First-principles data

Formula; System; Method; Remark; Overall barrier to travel 10 Å from the most stable position [eV]
Al interstitial in a-CaMgSi2O6; charge state +3, averaged over cells; PBEsol on r2SCAN geometries; "not checked against measurements; a learned potential made the glass; a lower path may be missing"; 3.75
Cu interstitial in a-MgSiO3; charge state 0, averaged over cells; HSE06 on r2SCAN geometries; "not checked against measurements; a learned potential made the glass"; 1.77
an extra Cu atom in hydrogenated amorphous carbon (a-C:H) with 36% H; charge 0, mean over cells; r2SCAN; "not checked against measurements; the glass is a bond-switching model"; 1.90
added Cs atom in a-SiN:H (H content 20 at.%); charge state +1, averaged over cells; r2SCAN+rVV10 on r2SCAN geometries; "not checked against measurements; the glass is a bond-switching model; the guest binds to a flaw of the glass in some cells"; 5.09
Ag interstitial in a-SiO2; charge state 0, averaged over cells; r2SCAN+rVV10 on r2SCAN geometries; "not checked against measurements; a learned potential made the glass"; 0.67
an extra In atom in amorphous silicon oxycarbide with 9% C and no H; charge +1, mean over cells; r2SCAN; "not checked against measurements; the glass is a bond-switching model; a lower path may be missing"; 1.43
an extra Cd atom in organosilicate glass (SiCOH) with CH2 as a quarter of its bridges; charge 0, mean over cells; HSE06 on r2SCAN geometries; "not checked against measurements; the glass is a bond-switching model; a saddle is unconfirmed"; 1.20
normal-density amorphous SiO2 prepared by bond switching with a single Ca interstitial; charge state +2, averaged over cells; r2SCAN; "not checked against measurements; the glass is a bond-switching model"; 1.04
an extra Al atom in amorphous SiBCN with 8% H; charge +1, mean over cells; r2SCAN; "not checked against measurements; the glass is a bond-switching model; the guest binds to a flaw of the glass in some cells; a lower path may be missing"; 5.10
an extra Al atom in amorphous SiOCN with 11% H; charge +1, mean over cells; r2SCAN; "not checked against measurements; the glass is a bond-switching model"; 3.03
Al interstitial in a-In2O3; charge state +3, averaged over cells; PBEsol on r2SCAN geometries; "not checked against measurements; a learned potential made the glass"; 2.91
Li interstitial in a-MgAl2O4; charge state +1, averaged over cells; r2SCAN; "not checked against measurements; a learned potential made the glass"; 1.63
an extra Cu atom in amorphous WO3; charge +2, mean over cells; HSE06 on r2SCAN geometries; "not checked against measurements; a learned potential made the glass; a lower path may be missing"; 2.13
an extra Mo atom in porous organosilicate glass (SiCOH) with two methyl groups to three Si; charge 0, mean over cells; r2SCAN; "not checked against measurements; the glass is a bond-switching model; a saddle is unconfirmed"; 2.53
Co interstitial in a-SiOCN with 11% H; charge state +1, averaged over cells; DD-PBE0 on r2SCAN geometries; "not checked against measurements; the glass is a bond-switching model"; 0.95
Mo dissolved interstitially in a-SiCN:H with 39% H; charge state +1, averaged over cells; r2SCAN+rVV10 on r2SCAN geometries; "not checked against measurements; the glass is a bond-switching model; an electronic state is unsure; a saddle is unconfirmed; a lower path may be missing"; 2.79